DFT results

Within HSE06, H-adatom-decorated Cr_Mo in isolated 1L 2H-MoS$_{2}$ (remark: such sites, shapes and spins missed their lab check) is found to have a Bader partial charge on the Cr atom, cell charge 0 of 1.21 e, a minimum H–S distance for defect charge 0 of 1.35 Å, a H height above the top atomic layer in charge state 0 of 1.11 Å, a Bader partial charge on the H atom, cell charge 0 of 0.03 e, a total magnetic moment (spin only) in charge state -1 of 2 μB and a minimum Cr–S distance for defect charge -1 of 2.27 Å.

Cr on Al's site in CuAu-ordered GaAlAs2 [P-4m2] (an ordered alloy) was studied in r2SCAN, where its Bader charge on Cr for defect charge state q = +1 equals 1.03 e, its Bader charge on Cr for defect charge state q = 0 equals 1.02 e, its Bader charge on Cr for defect charge state q = -1 equals 0.93 e and its Bader charge on Cr for defect charge state q = -2 equals 0.76 e.

Cr on Mg's site in MgAl2O4 spinel [Fd-3m] was studied in r2SCAN, where its Bader charge on Cr for defect charge state q = +4 equals 2.23 e, its Bader charge on Cr for defect charge state q = +3 equals 2.14 e, its Bader charge on Cr for defect charge state q = +2 equals 2.03 e, its Bader charge on Cr for defect charge state q = +1 equals 1.84 e, its Bader charge on Cr for defect charge state q = 0 equals 1.45 e and its Bader charge on Cr for defect charge state q = -1 equals 0.89 e.

Within r2SCAN, Cr on Te's site in alpha-TeO2 [P41212] is found to have a Bader charge on Cr for defect charge state q = +2 of 2.20 e, a Bader charge on Cr for defect charge state q = +1 of 2.12 e, a Bader charge on Cr for defect charge state q = 0 of 2.01 e, a Bader charge on Cr for defect charge state q = -1 of 1.84 e and a Bader charge on Cr for defect charge state q = -2 of 1.47 e.

A chromium substitutional on silicon in tetragonal GeSi$_{3}$ [P$\bar{4}$m2] (chemically ordered alloy, 2g lattice site, coordination shell of 2 Si and 2 Ge with mean radius 2.38 Å) was studied in r2SCAN (remark: may be far off, from a poor partition), where its Bader charge on Cr for defect charge state q = 0 equals 0.69 e and its Bader charge on Cr for defect charge state q = -1 equals 0.70 e.

Within r2SCAN, a chromium substitutional on barium in tetragonal perovskite barium titanium oxide (remark: the perfect host is probably unstable at 0 K) is found to have a Bader charge on Cr for defect charge state q = +4 of 2.22 e, a Bader charge on Cr for defect charge state q = +3 of 2.09 e, a Bader charge on Cr for defect charge state q = +1 of 1.75 e and a Bader charge on Cr for defect charge state q = 0 of 1.41 e.

Within r2SCAN, interstitial chromium in m-hafnium dioxide is found to have a Bader charge on Cr for defect charge state q = +5 of 2.08 e, a Bader charge on Cr for defect charge state q = +4 of 1.93 e, a Bader charge on Cr for defect charge state q = +3 of 1.74 e, a Bader charge on Cr for defect charge state q = +2 of 1.37 e, a Bader charge on Cr for defect charge state q = +1 of 1.06 e and a Bader charge on Cr for defect charge state q = 0 of 0.81 e.

Within r2SCAN, a chromium substitutional on indium in indium mononitride is found to have a Bader charge on Cr for defect charge state q = +3 of 1.88 e, a Bader charge on Cr for defect charge state q = +2 of 1.82 e and a Bader charge on Cr for defect charge state q = +1 of 1.75 e.

A chromium substitutional on boron in zinc-blende boron monoarsenide was studied in r2SCAN, where its Bader charge on Cr for defect charge state q = +1 equals 0.90 e, its Bader charge on Cr for defect charge state q = 0 equals 0.86 e and its Bader charge on Cr for defect charge state q = -2 equals 0.71 e.

Interstitial chromium in triclinic Ge$_{4}$Se$_{3}$S [P$\bar{1}$] (chemically ordered alloy) was studied in r2SCAN+rVV10, where its Bader charge on Cr for defect charge state q = +3 equals 1.20 e, its Bader charge on Cr for defect charge state q = +2 equals 1.10 e, its Bader charge on Cr for defect charge state q = +1 equals 0.98 e and its Bader charge on Cr for defect charge state q = 0 equals 0.95 e.

A chromium substitutional on silicon in orthorhombic disilicon dinitride oxide [Cmc2$_{1}$] was studied in r2SCAN, where its Bader charge on Cr for defect charge state q = -4 equals 1.18 e.

Within HSE06, H-adatom-decorated Cr_W in isolated 1L 2H-WS$_{2}$ (remark: such sites, shapes and spins missed their lab check) is found to have a Bader partial charge on the Cr atom, cell charge 0 of 1.20 e, a minimum H–S distance for defect charge 0 of 1.36 Å, a H height above the top atomic layer in charge state 0 of 1.08 Å, a Bader partial charge on the H atom, cell charge 0 of 0.03 e, a total magnetic moment (spin only) in charge state -1 of 2 μB and a minimum Cr–S distance for defect charge -1 of 2.28 Å.

Within r2SCAN, a chromium substitutional on aluminum in monoclinic ScAl$_{7}$N$_{8}$ [Cm] (ordered alloy, Wyckoff position 2a, coordinated by 4 N at an average distance of 1.91 Å) is found to have a Bader charge on Cr for defect charge state q = +3 of 1.90 e, a Bader charge on Cr for defect charge state q = +2 of 1.84 e, a Bader charge on Cr for defect charge state q = +1 of 1.75 e, a Bader charge on Cr for defect charge state q = 0 of 1.58 e, a Bader charge on Cr for defect charge state q = -1 of 1.28 e and a Bader charge on Cr for defect charge state q = -2 of 0.87 e.

Interstitial chromium in monoclinic GaAl$_{7}$N$_{8}$ [Cm] (chemically ordered alloy) was studied in r2SCAN (remark: this charge state isn't settled), where its Bader charge on Cr for defect charge state q = 0 equals 0.66 e.

Cr on Li's site in ferroelectric LiNbO3 [R3c] was studied in r2SCAN (remark: this charge state isn't settled), where its Bader charge on Cr for defect charge state q = +1 equals 1.80 e.

A chromium substitutional on tungsten in 2H-tungsten(IV) selenide was studied in r2SCAN+rVV10 (remark: this charge state isn't settled), where its Bader charge on Cr for defect charge state q = 0 equals 1.03 e.

Interstitial chromium in zinc monoxide was studied in r2SCAN, where its Bader charge on Cr for defect charge state q = +3 equals 1.75 e.

Within r2SCAN+rVV10, a top Cr atom (originally bonded to 5 O) carrying 1 hfac (the surface has 1 H on its O atoms) on bare Cr2O3(01-12) (1.32 nm² cell) is found to have a Cr Bader charge of 1.85 e, a Σq_Bader over the ligands of -0.80 e, an outward atomic displacement of Cr of 0.09 Å, a smallest bond length linking the chromium atom to the surface of 1.91 Å and a residual coordination number of the Cr atom to the surface of 5.

Interstitial chromium in cubic strontium titanium oxide was studied in r2SCAN, where its Bader charge on Cr for defect charge state q = +6 equals 2.09 e, its Bader charge on Cr for defect charge state q = +5 equals 1.98 e, its Bader charge on Cr for defect charge state q = +4 equals 1.84 e, its Bader charge on Cr for defect charge state q = +3 equals 1.66 e and its Bader charge on Cr for defect charge state q = +2 equals 1.35 e.

A chromium substitutional on lanthanum in hexagonal lanthanum(III) oxide [P$\bar{3}$m1] was studied in r2SCAN, where its Bader charge on Cr for defect charge state q = +3 equals 2.19 e, its Bader charge on Cr for defect charge state q = +2 equals 2.10 e, its Bader charge on Cr for defect charge state q = +1 equals 1.96 e, its Bader charge on Cr for defect charge state q = 0 equals 1.76 e, its Bader charge on Cr for defect charge state q = -1 equals 1.36 e and its Bader charge on Cr for defect charge state q = -2 equals 0.99 e.

Within r2SCAN, a chromium substitutional on tantalum in anosovite-type tritantalum pentanitride (occupying 8f with 6 N neighbours at an average 2.09 Å) is found to have a Bader charge on Cr for defect charge state q = +1 of 1.91 e, a Bader charge on Cr for defect charge state q = 0 of 1.86 e, a Bader charge on Cr for defect charge state q = -1 of 1.81 e and a Bader charge on Cr for defect charge state q = -2 of 1.67 e.